Computed values

formula; symmetry; system; theory; mean nearest-neighbour distance [Å]; mean distance d_avg of the 3 nearest atoms from the In site [Å]
Ge2In2O5; P-3m1; on the lattice of Ge2Ga2O5; rev-vdW-DF2; 2.183; 2.027